CrB-type yttrium monosilicide (space group Cmcm, #63), As atom occupying a Si lattice site, 1 out of 16 / HSEsol / density of states within about 0.4 eV of the Fermi level: 0.408 states/eV per atom
Sr2Au2Ge3 (space group P21/m) / r2SCAN meta-GGA / density of states within about 0.4 eV of the Fermi level: 0.311 states/eV per atom
cubic Au4PdU (space group F-43m, #216) / BEEF-vdW / density of states within about 0.4 eV of the Fermi level: 2.482 states/eV per atom
cubic NiRhScZn (space group F-43m, #216) / rev-vdW-DF2 / density of states within about 0.4 eV of the Fermi level: 0.483 states/eV per atom
CrPt2Ni (space group P4/mmm), W substituting for Cr, 12.5% W / r2SCAN+rVV10 / density of states within about 0.4 eV of the Fermi level: 0.889 states/eV per atom / spin polarisation near the Fermi level: 26.80 % / net spin moment of the cell: 27.3 μB / largest spin moment on one atom: 3.147 μB
orthorhombic Ge5SiTa10 (space group F222, #22) / r2SCAN-L / density of states within about 0.4 eV of the Fermi level: 0.376 states/eV per atom
LaGaAl (space group P63/mmc), In substituting for Al, 1 in 8 / DFT (PBEsol) / density of states within about 0.4 eV of the Fermi level: 0.681 states/eV per atom
hexagonal Al2CaPd4Y (space group P-6m2, #187), La atom occupying an Y lattice site, 1 out of 4 / r2SCAN meta-GGA / density of states within about 0.4 eV of the Fermi level: 0.477 states/eV per atom
triclinic P3Se2TeY6 (space group P-1, #2), As atom occupying a P lattice site (site 2 of 2), 1 out of 9 / r2SCAN meta-GGA / density of states within about 0.4 eV of the Fermi level: 0.320 states/eV per atom
TiPdNi2Ge2 (space group P4mm), Zn substituting for Ge (next to 4 Ni, 4 Pd and 1 Ti), 1 in 8 / optB88-vdW / density of states within about 0.4 eV of the Fermi level: 0.905 states/eV per atom / net spin moment of the cell: 0.027 μB / largest spin moment on one atom: 0.003 μB
tetragonal AlHf4P (space group P4/mcc, #124), Ti atom occupying a Hf lattice site, 1 out of 16 / TM / density of states within about 0.4 eV of the Fermi level: 0.626 states/eV per atom
cubic GaGePt (space group F-43m, #216), Au atom occupying a Pt lattice site, 1 out of 8 / r2SCAN meta-GGA / density of states within about 0.4 eV of the Fermi level: 0.275 states/eV per atom